Crystal & Space group & Functional & Optical absorption per unit volume of a small spherical particle in water between 400 and 700 nm [μm²/μm³] & Optical absorption per unit volume of a small spherical particle in water between 700 and 1350 nm [μm²/μm³] \\
\hline
cubic Rh$_{2}$FeGa & Fm-3m, No. 225 & DFT-r2SCAN & 9.4 & 4.3 \\
rhombohedral Sb$_{8}$Se$_{3}$ & R-3m, No. 166 & r²SCAN+rVV10 & 8.0 & 2.4 \\
hexagonal Sc$_{6}$CoIn$_{2}$ & P-62m, No. 189 & DFT-r2SCAN & 18 & 5.9 \\
trigonal Hf$_{3}$SnCN & P-3m1, No. 164 & DFT-r2SCAN & 15 & 4.9 \\
SrSi & Pnma & DFT-r2SCAN & 11 & 5.1 \\
Ba4Pt2I & R-3m & r²SCAN+rVV10 & 20 & 13 \\
orthorhombic Zr$_{2}$AuZn & Amm2, No. 38 & DFT-r2SCAN & 18 & 6.1 \\
monoclinic MgPt$_{2}$Au$_{8}$ & C2/m, No. 12 & DFT-r2SCAN & 22 & 4.8 \\
monoclinic MoPd$_{4}$Pt & P2/m, No. 10 & DFT-r2SCAN & 10 & 2.5 \\
Sc4RhZnGa2 & R-3m & DFT-r2SCAN & 15 & 7.5 \\
tetragonal Co$_{2}$NiCuN & P4/mmm, No. 123 & DFT-r2SCAN & 17 & 6.0 \\
orthorhombic Y$_{3}$AlSe$_{2}$ & Immm, No. 71 & r²SCAN+rVV10 & 22 & 7.7 \\
tetragonal LaPdAl$_{6}$ & P4/mmm, No. 123 & DFT-r2SCAN & 12 & 4.6 \\
orthorhombic LaMg$_{7}$Al$_{5}$ & Imm2, No. 44 & DFT-r2SCAN & 9.9 & 2.5 \\
rhombohedral Ca$_{2}$In$_{17}$ & R-3m, No. 166 & DFT-r2SCAN & 8.4 & 1.7 \\
CaAu2Ga6 & P4/mmm & DFT-r2SCAN & 6.5 & 1.5 \\
orthorhombic Au$_{6}$Zn$_{5}$ & Immm, No. 71 & DFT-r2SCAN & 17 & 1.3 \\
monoclinic Pt$_{8}$B$_{2}$P & C2/m, No. 12 & DFT-r2SCAN & 13 & 4.9 \\
monoclinic PdSiSb & P2$_{1}$/c, No. 14 & DFT-r2SCAN & 7.8 & 2.6 \\
hexagonal HfZrGeC & P-6m2, No. 187 & DFT-r2SCAN & 14 & 6.6 \\
orthorhombic ZrZn$_{2}$Ga$_{3}$ & Cmmm, No. 65 & DFT-r2SCAN & 7.9 & 3.5 \\
orthorhombic PdZn$_{2}$ & Cmcm, No. 63 & DFT-r2SCAN & 26 & 3.1 \\
orthorhombic CaYPdCu & Amm2, No. 38 & DFT-r2SCAN & 27 & 5.9 \\
Pt2AuBi8 & C2/m & r²SCAN+rVV10 & 13 & 2.7 \\
tetragonal Ba$_{2}$Ru$_{2}$Ga$_{5}$ & P4/mmm, No. 123 & DFT-r2SCAN & 12 & 6.1 \\
orthorhombic TiAgAl & Cmcm, No. 63 & DFT-r2SCAN & 14 & 4.9 \\
monoclinic TiV$_{2}$Mo$_{6}$ & C2/m, No. 12 & DFT-r2SCAN & 10 & 3.5 \\
rhombohedral SrY$_{2}$Pt$_{9}$ & R-3m, No. 166 & DFT-r2SCAN & 15 & 4.5 \\
tetragonal LaNiPtSn$_{2}$ & P4/nmm, No. 129 & DFT-r2SCAN & 20 & 7.1 \\
Ba3AgGa2 & Cmmm & DFT-r2SCAN & 30 & 6.2 \\
trigonal Ta$_{10}$Ge$_{7}$ & P-31m, No. 162 & DFT-r2SCAN & 14 & 4.1 \\
tetragonal WPd$_{6}$Cu & P4/mmm, No. 123 & DFT-r2SCAN & 8.8 & 2.4 \\